orthorhombic potassium cadmium fluoride; r2SCAN; crystal density 4.28 g/cc; energy above the lowest-energy combination of other phases -19 meV per atom; cohesive energy per atom 3.62 eV atom⁻¹
rocksalt thallium bromide; r2SCAN+rVV10; minimum optical phonon frequency at q = 0 64 cm-1; maximum zone-center phonon frequency with LO-TO splitting 115 cm-1; mean polar phonon frequency 64 cm-1